First-principles data

formula	space group	system	theory	remark	result
Be$_{2}$MgN$_{2}$	P$\bar{3}$m1, No. 164	(10$\bar{1}$1) slab, 6.8 Å thin film	HISS	-	electron affinity 0.94 eV
LuAu4	I4/m	(101) surface, 10.5 Å film	LDA	-	workfunction 5.16 eV
MgPb3Sn2Se6	P3m1	neutral Pb-on-Se antisite (site 6 of 6), 36-atom cell, from the pure elements	LDA	doubtful: it includes the strain energy of another functional's geometry	ΔE$_{f}$ 3.13 eV
AlSc$_{4}$YN$_{6}$	Cm, No. 8	C$_\text{N}$ defect (next to 1 Al, 3 Sc and 2 Y), 1 of 12 replaced	WC	doubtful: it includes the strain energy of another functional's geometry	substitution energy E$_{sub}$ 4.53 eV
Cu$_{4}$Pd$_{5}$W	P4/mmm, No. 123	(110) slab, 7.9 Å thin film	optB88-vdW	doubtful: it includes the strain energy of another functional's geometry	surface energy 1.86 J/m²
TaNb2C3	P4/nmm	(100) surface, 6.3 Å film	optB88-vdW	-	density of electronic states g(E) within roughly 0.2 eV on either side of the Fermi level 0.466 states/eV per atom
Co$_{6}$FeP$_{4}$	P$\bar{6}$m2, No. 187	Pt$_\text{Co}$ defect (4-fold site), 1 of 18 replaced	r2SCAN+rVV10	not the ground state; doubtful: the cells may be in different spin or electronic states, so their differences needn't come from the stated change	density of electronic states g(E) within roughly 0.4 eV on either side of the Fermi level 0.505 states/eV per atom; spin polarization near E$_{F}$ -28.67 %; total spin magnetic moment of the cell 11.01 μ_B; maximum site-projected spin moment 3.031 μ_B
CdInTlGeSe$_{4}$	I222, No. 23	-	r2SCAN0	-	calculated E$_{g}$ 1.65 eV
RhW	P4/mmm, No. 123	(110) slab, 9.7 Å thin film	PBEsol	-	workfunction 4.67 eV
Al$_{3}$As$_{2}$Sb	P6$_{3}$mc, No. 186	Sn$_\text{As}$ defect (site 1 of 2), 1 of 16 replaced	HLE16	doubtful: the moment doesn't fit the electron count, so bands are partly filled on this k-mesh	total spin magnetic moment of the cell 0.556 μ_B; maximum site-projected spin moment 0.131 μ_B
In$_{3}$Au$_{2}$PtY$_{3}$	P$\bar{6}$2m, No. 189	(10$\bar{1}$0) slab, 13.3 Å thin film	r²SCAN	-	mean nearest-neighbour (NN) spacing 2.863 angstrom; distance between the top and bottom atomic planes of the slab 11.68 angstrom; shortest interatomic distance 2.759 angstrom
molybdenum diarsenide	C2/m, No. 12	Si$_\text{Mo}$ defect, 1 of 12 replaced	HSE06	-	substitution energy E$_{sub}$ 3.35 eV